PBEsol on HSE06 geometries run on diamond cubic Si (Fd-3m), Al on Si's site next to Zn on Si's site, charge 0, spin 1/2, about Cs symmetry, nucleus: Si with 3 Si at 2.34 to 2.37 Å and 1 Al at 2.41 Å, 4.52 Å from the atom with the most spin, mean of 2 alike (remark: the cell is far too small for this state; the isotropic part lacks core polarization) finished: ²⁹Si isotropic hyperfine coupling constant = -3.50 MHz, b(²⁹Si) (A∥ = a + 2b) = -3.13 MHz